Simulation summary

Calculations on NaScCuAgCl₆ (R3, No. 146) with DFT-LDA (remark: doubtful) yield a harmonic average of the effective mass of holes over crystal directions of 3.552 m_e. With r2SCAN+rVV10, we obtain for Na₂MoBr₆ (R3̄, No. 148) (-3% uniaxial strain along [11-20]) a V/N of 28 A^3/atom. With DFT-LDA, we obtain for InAlBP₃ (P3m1, No. 156) a ΘD (elastic) of 444.9 K. With HSEsol, we obtain for RuTe₂ (Pa3̄, No. 205) (at 1 GPa) a calculated min. direct gap of 0.970 eV.